hybrid DFT (HSE06) run on InZrCu4 (space group F-43m) finished: incompressibility = 124 GPa
DFT-PBEsol run on ordered Al1.5Ga0.5S2Te (space group Cm, No. 8) finished: incompressibility = 28 GPa
hybrid DFT (HSE06) run on IrRuLaB2 (space group I-4m2, No. 119) finished: incompressibility = 134 GPa
rVV10 run on BiSb3S4Te2 (space group Cm, No. 8) finished: incompressibility = 36 GPa
HISS run on CdSr2B2O6 (space group C2/m, No. 12) finished: incompressibility = 107 GPa
SevenNet-l3i5 (machine-learned potential) run on CuRbSe (space group P-6m2, No. 187) finished: incompressibility = 35 GPa
PET-MAD-S 1.6 (machine-learned potential) run on ScLu2F9 (space group R-3, No. 148) finished: incompressibility = 91 GPa
PET-OMat-S (machine-learned potential) run on AlZn2PdLa (space group Imm2, No. 44) finished: incompressibility = 76 GPa
DFT (r2SCAN) run on OsSbS (space group P2_1/c, No. 14) finished: incompressibility = 161 GPa
MACE-MPA-0 (machine-learned potential) run on SnBa2S4 (space group Ama2, No. 40) finished: incompressibility = 27 GPa
DFT-PBEsol run on MoK3O3F3 (space group R3, No. 146) finished: incompressibility = 34 GPa
DFT-PBEsol run on NiAu2Sn2 (space group P-6m2) finished: incompressibility = 116 GPa